Computed values

| compound | space group | system | functional | remark | result |
|---|---|---|---|---|---|
| rhombohedral Ga2Al3PSb4 | R3m, No. 160 | +3% shear, axes [0001] and [11-20] | r2SCAN | - | mean NN distance 2.563 Å; smallest first-neighbour distance of phosphorus 2.381 Å; longest P–neighbour distance in the first coordination sphere 2.555 Å |
| Mg2Al2Te4Se | P-3m1 | +1% uniaxial strain along [1-100], other dimensions held | HSE06+D3 | - | mean NN distance 2.654 Å; smallest first-neighbour distance of selenium 2.835 Å; longest Se–neighbour distance in the first coordination sphere 2.854 Å |
| P-Ti3AlC | - | (001) in-plane biaxial strain of +2.4%, no out-of-plane cell relaxation | r2SCAN | - | mean NN distance 2.283 Å; smallest first-neighbour distance of carbon 2.084 Å; longest C–neighbour distance in the first coordination sphere 2.134 Å |
| orthorhombic Hf3N2O3 | Cmcm, No. 63 | cell parameters taken from Ti3N2O3 | r2SCAN | - | mean NN distance 1.949 Å; mean bond length between the Hf site and its 6 nearest neighbours 2.012 Å |
| tetragonal ruthenium oxide (RuO2) | P42/mnm, No. 136 | (001) in-plane biaxial strain of -2.25%, no out-of-plane cell relaxation | r2SCAN | - | mean NN distance 1.899 Å; smallest first-neighbour distance of ruthenium 1.899 Å; longest Ru–neighbour distance in the first coordination sphere 1.961 Å |
| tetragonal manganese aluminum silicide (Mn4Al3Si) | P4/mmm, No. 123 | (001) in-plane biaxial strain of +2.25%, no out-of-plane cell relaxation | PBEsol | - | mean NN distance 2.512 Å; smallest first-neighbour distance of silicon 2.412 Å; longest Si–neighbour distance in the first coordination sphere 2.412 Å |
| monoclinic Cs2LiAgThO4 | Cm, No. 8 | cell parameters taken from Rb2LiAgThO4 | HSE06 | - | mean NN distance 2.245 Å; average first-shell bond length around the Cs site 2.876 Å |
| trigonal mercury cadmium sulfide (HgCdS2) | P3m1, No. 156 | cell parameters taken from HgZnS2 | PBEsol | - | mean NN distance 2.426 Å; mean bond length between the Cd site and its 4 nearest neighbours 2.424 Å |
| chalcopyrite ZnSnAs2 | I-42d, No. 122 | [001] axis strained by -2.4%, remaining dimensions unchanged | HSE06 | - | mean NN distance 2.497 Å; smallest first-neighbour distance of arsenic 2.463 Å; longest As–neighbour distance in the first coordination sphere 2.599 Å |
| Ba2ZnSi | R3m | on the lattice of Ba2AuSi | r2SCAN | - | mean NN distance 3.044 Å; mean bond length between the Zn site and its 3 nearest neighbours 2.611 Å |
| tetragonal Ag2CdSiTe4 | I-42m, No. 121 | cell parameters taken from Ag2ZnSiTe4 | r2SCAN | - | mean NN distance 2.604 Å; mean bond length between the Cd site and its 4 nearest neighbours 2.809 Å |
| Li2O | Fm-3m | +2.25% shear strain between [001] and [110] | r2SCAN | - | mean NN distance 1.960 Å; smallest first-neighbour distance of oxygen 1.960 Å; longest O–neighbour distance in the first coordination sphere 2.001 Å |
| InAl3P3As | P3m1 | on the lattice of InAl3P3Sb | r2SCAN | - | mean NN distance 2.460 Å; mean bond length between the As site and its 4 nearest neighbours 2.503 Å |
| tetragonal Ta-Ir-Rh-Zn compound TaIrRhZn | I-4m2, No. 119 | [001] axis strained by +1.5%, remaining dimensions unchanged | r2SCAN | - | mean NN distance 2.709 Å; smallest first-neighbour distance of rhodium 2.709 Å; longest Rh–neighbour distance in the first coordination sphere 2.901 Å |
| orthorhombic vanadium zirconium titanium nitride (VZr2TiN4) | Cmmm, No. 65 | cell parameters taken from HfZr2TiN4 | r2SCAN | doubtful | mean NN distance 2.236 Å; mean bond length between the V site and its 6 nearest neighbours 2.278 Å |
| monoclinic Ru-Rh compound Ru2Rh | C2/c, No. 15 | cell parameters taken from Ru2Ni | r2SCAN | - | mean NN distance 2.566 Å; mean bond length between the Rh site and its 12 nearest neighbours 2.608 Å |